Q: What does r²SCAN give for an O atom (bonded to 3 Ga; 3.80 Å from the defect) at interstitial H (charge +1; as a hydroxyl; nearest metals Ga at 2.4 Å, In at 2.6 Å, Zn at 2.7 Å, Zn at 2.7 Å and Ga at 2.9 Å) in a-InGaZnO₄ cooled at a rate of 3 × 10¹² K/s (remark: not checked against measurements; a learned potential made the glass; without the cell's charged background, about 0.2 eV higher per unit of positive charge; with the core hole its sign may differ)?
A: The O 1s binding energy shift without final-state effects, relative to the O average in the defect-free film is 0.71 eV and the initial-state ΔBE(O 1s) vs. the same atom without the defect is 0.08 eV.